DFT results

Task: estimate the HSE06@PBE result for BaPbZr2O6 in Pmm2 (ε_[001] = +1.5%, uniaxial).
Answer: calculated bandgap energy 4.96 eV

Q: What does GGA-PBEsol give for Ti3GaN4 in P3m1?
A: The calculated bandgap energy is 0.00 eV.

Task: estimate the GGA-PBEsol result for MoSiAs in P4/nmm (on the lattice of NbSiAs).
Answer: calculated bandgap energy 0.00 eV

Task: estimate the GGA-PBE result for Co3NiSi8 in R-3m (+3% biaxial strain in the (0001) plane, other dimensions held).
Answer: calculated bandgap energy 0.00 eV